* tetragonal CaMnO$_{4}$ [#141]: r2SCAN calculated least direct gap 0.18 eV
* tetragonal RbNbO$_{3}$ [#99]: HSE06 calculated least direct gap 4.07 eV
* orthorhombic K$_{3}$Ba$_{2}$CaBi$_{3}$ [#44]: HSE06 calculated least direct gap 1.36 eV
* hexagonal Cs$_{2}$Ti(TeO$_{3}$)$_{3}$ [#176]: r²SCANh calculated least direct gap 3.89 eV, calculated band gap with spin-orbit coupling 3.78 eV, density 4.50 g/cm³, energy above competing phases 32 meV/atom
* hexagonal TlLaSe$_{2}$ [#194]: HSEsol calculated least direct gap 2.55 eV, density 6.59 g/cm³, energy above competing phases 58 meV/atom
* FeAuF6 [Fm-3m]: r²SCAN+U calculated least direct gap 1.84 eV
* PdTl2I4Br2 [Pc]: HSE06 calculated least direct gap 0.99 eV
* trigonal Ba$_{2}$PbI$_{6}$ [#147]: HSE06 calculated least direct gap 3.38 eV